Re(0001) on La-ended La2SiO5(010) (X1 oxyorthosilicate structure)
functional: r2SCAN+rVV10 with HSE06 band edges
Schottky barrier Φn: 2.30 eV

film of Al3Sc (111) on ThO2 (111) (fluorite structure)
functional: r2SCAN+rVV10 with HSE06 band edges
Schottky barrier Φn: 1.68 eV

InGaP2 (001)–MoSi2 interface
functional: r2SCAN with HSE06 band edges
remark: this method failed a lab check: a barrier's change between two contacts on one III–V crystal; this method failed a lab check: a barrier's change between two nitrides or other such compounds on Si or Ge
Schottky barrier Φn: 0.89 eV
Schottky barrier Φp: 0.84 eV

NiAs on diamond(110)
functional: r2SCAN with HSE06 band edges
remark: this method failed its lab check
Schottky barrier Φn: 3.89 eV
Schottky barrier Φp: 1.41 eV

AgMg(110) on Ga2O3(11−20) (corundum structure)
functional: r2SCAN+rVV10 with HSE06 band edges
Schottky barrier Φn: 0.51 eV

Bi(0001) on BaF2(111) (fluorite structure)
functional: r2SCAN+rVV10 with HSE06 band edges
Schottky barrier Φn: 3.65 eV

Hf3Rh5 on ZnO(000-1)
functional: r2SCAN with HSE06 band edges
remark: this method failed its lab check
Schottky barrier Φn: -0.10 eV
Schottky barrier Φp: 2.60 eV

YAu on GaN(10-10)
functional: r2SCAN with HSE06 band edges
remark: this method failed its lab check
Schottky barrier Φn: 0.46 eV
Schottky barrier Φp: 2.69 eV

P4/mmm FeNi(100) on Fd-3m ZnFe2O4(110)
functional: r2SCAN+rVV10 with HSE06 band edges
remark: this method failed a lab check: a barrier's change between two metals on one substrate
Schottky barrier Φn: 0.85 eV
Schottky barrier Φp: 2.04 eV

Pm-3m HoHg(110) on C2/m SrBi2O4(100)
functional: r2SCAN+rVV10 with HSE06 band edges
remark: this method failed a lab check: a barrier's change between two metals on one substrate; 4f levels left out
Schottky barrier Φn: -0.01 eV
Schottky barrier Φp: 3.54 eV

CaSi on Si(110), with segregated Sc
functional: r2SCAN with HSE06 band edges
remark: this method failed its lab check
Schottky barrier Φn: 0.48 eV
Schottky barrier Φp: 0.64 eV

Ca2GeO4 (010) (Pnma) covered by TmMg (110) (Pm-3m)
functional: r2SCAN+rVV10 with HSE06 band edges
remark: this method failed a lab check: a barrier's change between two metals on one substrate; 4f levels left out
Schottky barrier Φn: 0.31 eV
Schottky barrier Φp: 5.14 eV

CdBr2 (0001) (P63mc) [4H polytype] covered by Ir3Si (101) (I4/mcm)
functional: r2SCAN+rVV10 with HSE06 band edges
remark: this method failed a lab check: a barrier's change between two metals on one substrate
Schottky barrier Φn: 0.42 eV
Schottky barrier Φp: 3.47 eV

film of TiAl (101) on NaCl (001) (rock salt structure)
functional: r2SCAN+rVV10 with HSE06 band edges
Schottky barrier Φn: 2.43 eV

film of Sb (0001) on BN (0001) (layered boron nitride structure)
functional: r2SCAN+rVV10 with HSE06 band edges
Schottky barrier Φn: 3.39 eV

LaAlO3 (10-14) (R-3c) covered by FePt (100) (P4/mmm)
functional: r2SCAN+rVV10 with HSE06 band edges
remark: this method failed a lab check: a barrier's change between two metals on one substrate
Schottky barrier Φn: 1.58 eV
Schottky barrier Φp: 3.67 eV

Si (110)–V3Ge interface
functional: r2SCAN with HSE06 band edges
Schottky barrier Φn: 0.32 eV
Schottky barrier Φp: 0.79 eV

3C-SiC (001)–VPt interface
functional: r2SCAN with HSE06 band edges
remark: this method failed its lab check
Schottky barrier Φn: 0.75 eV
Schottky barrier Φp: 1.47 eV

GaTe (20-1) (C2/m) covered by ZrH2 (101) (I4/mmm)
functional: r2SCAN+rVV10 with HSE06 band edges
remark: this method failed a lab check: a barrier's change between two metals on one substrate
Schottky barrier Φn: 0.41 eV
Schottky barrier Φp: 1.24 eV

OsAs2 (010) (Pnnm) covered by Nb5N6 (0001) (P63/mcm)
functional: r2SCAN+rVV10 with HSE06 band edges
remark: this method failed a lab check: a barrier's change between two metals on one substrate
Schottky barrier Φn: 0.34 eV
Schottky barrier Φp: 0.91 eV

Al0.5In0.5O1.29N0.14/GaN gate stack
functional: r2SCAN with hybrid band edges
remark: a learned potential made the glass; this method failed a lab check: barrier for electrons
conduction band discontinuity (Al0.5In0.5O1.29N0.14 relative to GaN): -0.478 eV

Cu2O (111) (Pn-3m) covered by TiSe2 (0001) (P-3m1)
functional: r2SCAN+rVV10 with HSE06 band edges
remark: this method failed a lab check: a barrier's change between two metals on one substrate
Schottky barrier Φn: 1.14 eV
Schottky barrier Φp: 0.81 eV

BP (001)–ZrNi3 interface
functional: r2SCAN with HSE06 band edges
remark: this method failed its lab check
Schottky barrier Φn: 1.19 eV
Schottky barrier Φp: 0.76 eV

LuNiSb (110) (F-43m) covered by WTe2 (001) (Pmn21)
functional: r2SCAN+rVV10 with HSE06 band edges
remark: this method failed a lab check: a barrier's change between two metals on one substrate
Schottky barrier Φn: 0.40 eV
Schottky barrier Φp: -0.05 eV

CdZnTe2 (110)–TiAl interface
functional: r2SCAN with HSE06 band edges
remark: this method failed a lab check: a barrier's change between two contacts on one III–V crystal; this method failed a lab check: a barrier's change between two nitrides or other such compounds on Si or Ge
Schottky barrier Φn: 0.45 eV
Schottky barrier Φp: 1.02 eV

Bi(0001) on MgWO4(010) (wolframite structure)
functional: r2SCAN+rVV10 with HSE06 band edges
Schottky barrier Φn: 1.25 eV

GaN (0001)–Pd3B interface
functional: r2SCAN with HSE06 band edges
remark: this method failed its lab check
Schottky barrier Φn: 1.19 eV
Schottky barrier Φp: 1.96 eV

LiAlSi (110) (F-43m) covered by Mo2B (211) (I4/mcm)
functional: r2SCAN+rVV10 with HSE06 band edges
remark: this method failed a lab check: a barrier's change between two metals on one substrate
Schottky barrier Φn: 0.11 eV
Schottky barrier Φp: 0.36 eV

Sr2PdO3 (001) (Immm) covered by PdGe (011) (Pnma)
functional: r2SCAN+rVV10 with HSE06 band edges
remark: this method failed a lab check: a barrier's change between two metals on one substrate
Schottky barrier Φn: 0.46 eV
Schottky barrier Φp: 1.57 eV

Pm-3m SrHg(100) on P63mc ZnS(10-10) [4H polytype]
functional: r2SCAN+rVV10 with HSE06 band edges
remark: this method failed a lab check: a barrier's change between two metals on one substrate
Schottky barrier Φn: 1.23 eV
Schottky barrier Φp: 2.21 eV

Ru2B3 on 3C-SiC(110)
functional: r2SCAN with HSE06 band edges
remark: this method failed its lab check
Schottky barrier Φn: 0.63 eV
Schottky barrier Φp: 1.59 eV

BaMg2Sb2 (0001) (P-3m1) covered by Ni3Si (111) (Pm-3m)
functional: r2SCAN+rVV10 with HSE06 band edges
remark: this method failed a lab check: a barrier's change between two metals on one substrate
Schottky barrier Φn: -0.03 eV
Schottky barrier Φp: 1.19 eV